Simulation summary

When a nearest-neighbor Si_Hf–W_Hf pair in baddeleyite-type hafnium dioxide (charge 0, spin 1, about C1 symmetry, nucleus: W with 7 O at 2.03 to 2.36 Å, part of the defect and with the most spin) is calculated with hybrid DFT (HSE06), the Voronoi spin population of the atom is 1.530 electrons, the l = 0 projected spin population in the atom's PAW sphere is 0.088 electrons, the site-projected net spin of p character (PAW sphere) is 0.005 electrons, the integrated d spin density inside the atomic PAW sphere is 1.438 electrons and the f component of the site's PAW-sphere spin magnetisation is 0.001 electrons.

We ran binary-encounter-Bethe (BEB) theory on G0W0 levels//ωB97X-D3(BJ) on gaseous BrF2 (name: bromine difluoride) (remark: this method missed its lab check) and found that its maximum total EI cross section is 6.11 Å².

When the aqueous cleavage of the Ge-Ge bond of GeH-Ge at a corner of a ten-atom cage cut from germanium and capped with H, as on a (111) face (a cluster model of germanium) by HF2⁻ (3 further explicit waters, etchant at 1 mol/L, direct path with no adduct) is calculated with r²SCAN-D4/SMD//B3LYP-D4 (remark: this method missed its lab check; no saddle was found, so a constrained structure stands in for it), the relative Gibbs energy of transition state 1 with respect to the separated reactants, Ge-F bond forming, Ge-Ge bond breaking and 2 H transfers, at 25 °C is 150.2 kJ/mol.

When the surface reaction Rh(acac)3(ads) → Rh(acac)2(ads) + acac(ads) on Rh(211) at an initial B coverage of 11.2 nm⁻² (1.78 nm² cell, acac: acetylacetonate) is calculated with rev-vdW-DF2 (remark: this method missed its lab check on clean surfaces' barriers; the surface itself rearranges; DFT didn't follow the whole path), the intrinsic activation energy of the surface step, from the adsorbed reactant is 1.33 eV.

When a nearest-neighbor Al_Zr–Fᵢ pair in monoclinic zirconium oxide (charge -1, spin 1/2, about C1 symmetry, nucleus: Zr with 7 O at 2.09 to 2.29 Å and 1 F at 2.15 Å, 2.21 Å from the atom with the most spin) is calculated with r²SCAN on HSE06 geometries (remark: this charge is never the stable one; the isotropic part is numerically unsure by about 3 MHz; the isotropic part lacks core polarization; in a test radical the isotropic part was over 25% off the all-electron value), the isotropic component of the ⁹¹Zr hyperfine tensor is 11.0 MHz.

We ran DFT (r2SCAN) on hydrogen interstitial defect in a-In-Zn-O, In/Zn = 1/3 (Fermi level at the conduction band minimum, against ½H2) (remark: a learned potential made the glass; not checked against measurements) and found that its formation energy standard deviation among defect sites, charge +1 is 0.23 eV.

We ran ωB97X-D3(BJ) on the pre-reaction complex of the gas-phase protolysis ScBr₃ + (CH₃)₃CNH₂ → Sc((CH₃)₃CNH)Br₂ + HBr (singlet) and found that its scissile Sc–Br bond distance is 2.45 Å, its bond order (Mayer) of the Sc–Br bond broken on going from reactants to products is 1.04, its scissile H–N bond distance is 1.02 Å, its bond order (Mayer) of the H–N bond broken on going from reactants to products is 0.95, its Sc-N bond distance (bond that forms during the reaction) is 2.24 Å and its Sc-N MBO (bond formed on reaction) is 0.46.

We ran PBEsol on r²SCAN geometries on dissolved In in RuSi [Pm-3m] (rich limits set by the pure elements or spontaneous vacancies, ignoring other compounds) (remark: the same calculation in r2SCAN missed its lab check) and found that its Ru-rich equilibrium activation enthalpy of diffusion via V_Si, with its most stable site as the zero of energy is 2.23 eV and its activation energy for Si-vacancy-mediated diffusion at equilibrium under Si-rich conditions, referenced to the most stable site is 3.15 eV.